DFT results

Within PBE0-D3(BJ)//ωB97X-D3(BJ) (ωB97X-V for some structures), the reactant complex of the gas-phase oxidative addition Ru(cymene) + SiH2Cl2 → RuH(SiHCl2)(cymene) (triplet; cymene: p-cymene) (remark: not checked against measurements) is found to have an enthalpy at 298 K relative to the separated reactants of -20.8 kJ/mol.

Within ωB97M-V//ωB97X-D3(BJ), the product complex of the gas-phase protolysis Sc(N(CH3)2)3 + HCl → Sc(N(CH3)2)2Cl + HN(CH3)2 (singlet) (remark: not checked against measurements) is found to have an enthalpy at 298 K relative to the separated reactants of -263.0 kJ/mol.

Within ωB97M-V//ωB97X-D3(BJ), an intermediate of the gas-phase ligand exchange Al(CH3CH(CH3)O)(CH3)2 + BH3 → AlH(CH3CH(CH3)O)(CH3) + BH2CH3 (singlet, with both the old and the new bonds) (remark: not checked against measurements) is found to have an enthalpy at 298 K relative to the separated reactants of -122.4 kJ/mol.

an intermediate of the gas-phase oxidative addition MoCp(CO)(NO) + CH4 → MoH(CH3)Cp(CO)(NO) (singlet, with both the old and the new bonds) was studied in ωB97M-V//ωB97X-D3(BJ) (ωB97X-V for some structures) (remark: not checked against measurements), where its enthalpy at 298 K relative to the separated reactants equals -46.0 kJ/mol.

Within ωB97M-V//ωB97X-D3(BJ), the post-reactive complex for NbBr5 + Al(CH3)3 → Nb(CH3)Br4 + Al(CH3)2Br (ligand exchange, gas phase) (singlet) (remark: not checked against measurements) is found to have an enthalpy at 298 K relative to the separated reactants of -126.7 kJ/mol.

Within PW6B95-D3(BJ)//ωB97X-D3(BJ), the reactant complex of the gas-phase oxidative addition Ir(acac)(CO) + HI → IrH(acac)I(CO) (singlet; acac: acetylacetonate) (remark: not checked against measurements) is found to have an enthalpy at 298 K relative to the separated reactants of -122.0 kJ/mol.

an intermediate of the gas-phase reaction WCl5 + Si(OCH3)(OSiH3)3 → W(OSi(OSiH3)3)Cl4 + CH3Cl (doublet, whose only reacting bonds are the old W-Cl and the new W-O; second reactant: a molecular model of a methoxy group; surface modeled: silica) was studied in ωB97M-V//ωB97X-D3(BJ) (remark: not checked against measurements; strong spin-orbit coupling is left out), where its enthalpy at 298 K relative to the separated reactants equals 69.5 kJ/mol.

the reactant complex for Al(CH3)3 + cyclo[NHSiH2NHSiH2] → Al(NHSiH2NHSiH2CH3)(CH3)2 in the gas phase (singlet; second reactant: a molecular model of a silazane ring of two Si; surface modeled: silicon nitride) was studied in ωB97M-V//ωB97X-D3(BJ) (remark: not checked against measurements; a structure keeps a stray imaginary mode), where its enthalpy at 298 K relative to the separated reactants equals -86.2 kJ/mol.

Within r²SCAN-D4//ωB97X-D3(BJ), the product complex of the gas-phase abstraction MoO2F2 + H → MoO2F + HF (doublet) (remark: not checked against measurements) is found to have an enthalpy at 298 K relative to the separated reactants of -38.2 kJ/mol.

the reactant complex of the gas-phase ligand exchange Cu(acac)2 + SiH3N(CH3)2 → Cu(N(CH3)2)(acac) + SiH3OC(CH3)(CHC(CH3)(O)) (doublet; acac: acetylacetonate) was studied in PBE0-D3(BJ)//ωB97X-D3(BJ) (remark: not checked against measurements), where its enthalpy at 298 K relative to the separated reactants equals -41.5 kJ/mol.

Within PBE0-D3(BJ)//ωB97X-D3(BJ), the pre-reaction complex of the gas-phase oxidative addition Ni(PF3)3 + H2O → NiH(OH)(PF3)3 (singlet) (remark: not checked against measurements) is found to have an enthalpy at 298 K relative to the separated reactants of -45.4 kJ/mol.

the reactant complex of the gas-phase ligand exchange Ir(acac)(CO)2 + Al(CH3)3 → Ir(CH3)(CO)2 + Al(acac)(CH3)2 (singlet; acac: acetylacetonate) was studied in PBE0-D3(BJ)//ωB97X-D3(BJ) (remark: not checked against measurements), where its enthalpy at 298 K relative to the separated reactants equals -46.5 kJ/mol.

Within PW6B95-D3(BJ)//ωB97X-D3(BJ), the gas-phase NbI5···AlH(CH3)2 adduct formed prior to ligand exchange to NbHI4 and Al(CH3)2I (singlet) (remark: not checked against measurements) is found to have an enthalpy at 298 K relative to the separated reactants of -39.1 kJ/mol.

Within PW6B95-D3(BJ)//ωB97X-D3(BJ), the reactant complex of the gas-phase ligand exchange Cu(iPr-amd) + AlH(CH3)2 → CuH + Al(iPr-amd)(CH3)2 (singlet; iPr-amd: N,N'-diisopropylacetamidinate) (remark: not checked against measurements) is found to have an enthalpy at 298 K relative to the separated reactants of -236.6 kJ/mol.

the reactant complex of the gas-phase insertion Al(CH3CH(CH3)O)(CH3)2 + SiCl2 → Al(CH3CH(CH3)O)(SiCl2CH3)(CH3) (singlet) was studied in PW6B95-D3(BJ)//ωB97X-D3(BJ) (remark: not checked against measurements), where its enthalpy at 298 K relative to the separated reactants equals -70.0 kJ/mol.

Within PBE0-D3(BJ)//ωB97X-D3(BJ), the reactant complex of the gas-phase protolysis CuCl + H2O2 → Cu(OOH) + HCl (singlet) (remark: not checked against measurements) is found to have an enthalpy at 298 K relative to the separated reactants of -94.7 kJ/mol.

the product adduct of Si(OCH3)2(CH2CH2CH3)(OSiH2OSiH2OH) and CH3OH resulting from the gas-phase reaction between Si(OCH3)3(CH2CH2CH3) and HOSiH2OSiH2OH (singlet; path: proton relay through the neighboring OH; second reactant: a molecular model of a pair of neighbouring silanols; surface modeled: silica) was studied in ωB97M-V//ωB97X-D3(BJ) (remark: not checked against measurements), where its enthalpy at 298 K relative to the separated reactants equals -78.9 kJ/mol.

the pre-reactive complex for the protonolysis reaction PtCl2(CO)2 + HCOOH → Pt(HCOO)Cl(CO)2 + HCl in the gas phase (singlet) was studied in ωB97M-V//ωB97X-D3(BJ) (remark: not checked against measurements), where its enthalpy at 298 K relative to the separated reactants equals -38.1 kJ/mol.

the reactant complex of the gas-phase ligand exchange Ru(EtCp)(dmpd) + AlH3 → RuH(dmpd) + AlH2(EtCp) (singlet; dmpd: 2,4-dimethylpentadienyl) was studied in PW6B95-D3(BJ)//ωB97X-D3(BJ) (remark: not checked against measurements), where its enthalpy at 298 K relative to the separated reactants equals -90.8 kJ/mol.

Within r²SCAN-D4//ωB97X-D3(BJ), an intermediate of the gas-phase reaction Ru(C2H5)Cp(CO)2 + Si(NH2)4 → Ru(NH2)Cp(CO)2 + Si(NH2)3(CH2CH3) (singlet, with both the old and the new bonds, off the path; second reactant: a molecular model of an amino group; surface modeled: silicon nitride) (remark: not checked against measurements) is found to have an enthalpy at 298 K relative to the separated reactants of 142.4 kJ/mol.

an intermediate complex in the ligand exchange TaF5 + AlCl3 → TaClF4 + AlCl2F in the gas phase (singlet, with both the old and the new bonds) was studied in ωB97M-V//ωB97X-D3(BJ) (remark: not checked against measurements), where its enthalpy at 298 K relative to the separated reactants equals -127.8 kJ/mol.

Within PW6B95-D3(BJ)//ωB97X-D3(BJ), the product complex of the gas-phase reaction CoCp(CO)2 + Si(NH2)4 → Co(NHSi(NH2)3)(CO)2 + CpH (singlet; second reactant: a molecular model of an amino group; surface modeled: silicon nitride) (remark: not checked against measurements) is found to have an enthalpy at 298 K relative to the separated reactants of 86.5 kJ/mol.

Within ωB97M-V//ωB97X-D3(BJ), the product adduct of CH3OH and SiCl(OSiH3)3 resulting from the gas-phase reaction between HCl and Si(OCH3)(OSiH3)3 (singlet; second reactant: a molecular model of a methoxy group; surface modeled: silica) (remark: not checked against measurements) is found to have an enthalpy at 298 K relative to the separated reactants of -9.6 kJ/mol.

the product complex of the gas-phase ligand exchange MoCl5 + AlI3 → MoCl4I + AlClI2 (doublet) was studied in PBE0-D3(BJ)//ωB97X-D3(BJ) (remark: not checked against measurements), where its enthalpy at 298 K relative to the separated reactants equals -119.7 kJ/mol.

an intermediate of the gas-phase ligand exchange InCl3 + BH3 → InHCl2 + BH2Cl (singlet, with both the old and the new bonds) was studied in r²SCAN-D4//ωB97X-D3(BJ) (remark: not checked against measurements), where its enthalpy at 298 K relative to the separated reactants equals -77.1 kJ/mol.

the product complex of the gas-phase protolysis Cu(iPr-amd) + HI → CuI + HiPr-amd (singlet; HiPr-amd: N,N'-diisopropylacetamidine, iPr-amd: N,N'-diisopropylacetamidinate) was studied in r²SCAN-D4//ωB97X-D3(BJ) (remark: not checked against measurements), where its enthalpy at 298 K relative to the separated reactants equals -321.4 kJ/mol.

Within ωB97M-V//ωB97X-D3(BJ), the reactant complex of the gas-phase reaction MoOF4 + Si(OCH3)(OSiH3)3 → MoO(OSi(OSiH3)3)F3 + CH3F (singlet; second reactant: a molecular model of a methoxy group; surface modeled: silica) (remark: not checked against measurements) is found to have an enthalpy at 298 K relative to the separated reactants of -79.2 kJ/mol.

Within PBE0-D3(BJ)//ωB97X-D3(BJ), the reactant complex of the gas-phase ligand exchange WO2Cl2 + Zn(C2H5)2 → WO2(C2H5)Cl + Zn(C2H5)Cl (singlet) (remark: not checked against measurements) is found to have an enthalpy at 298 K relative to the separated reactants of -20.2 kJ/mol.

the product complex of the gas-phase ligand exchange Ir(acac)(cod) + BH3 → IrH(cod) + BH2OC(CH3)(CHC(CH3)(O)) (singlet; acac: acetylacetonate, cod: 1,5-cyclooctadiene) was studied in PW6B95-D3(BJ)//ωB97X-D3(BJ) (remark: not checked against measurements), where its enthalpy at 298 K relative to the separated reactants equals -141.2 kJ/mol.

Within PW6B95-D3(BJ)//ωB97X-D3(BJ), the gas-phase MoCl4···SiH2Cl2 adduct formed prior to ligand exchange to MoHCl3 and SiHCl3 (triplet) (remark: not checked against measurements) is found to have an enthalpy at 298 K relative to the separated reactants of -17.2 kJ/mol.

Within PW6B95-D3(BJ)//ωB97X-D3(BJ), the reactant complex of the gas-phase abstraction Ir(MeCp)(chd) + H → Ir(cyclo[CH2CHCHCHCHCH])(MeCp) + H2 (doublet; chd: 1,3-cyclohexadiene) (remark: not checked against measurements) is found to have an enthalpy at 298 K relative to the separated reactants of -104.4 kJ/mol.

Within ωB97M-V//ωB97X-D3(BJ), the post-reactive complex for Nb(CH3)3Cl2 + AlH3 → NbH(CH3)3Cl + AlH2Cl (ligand exchange, gas phase) (singlet) (remark: not checked against measurements) is found to have an enthalpy at 298 K relative to the separated reactants of -117.2 kJ/mol.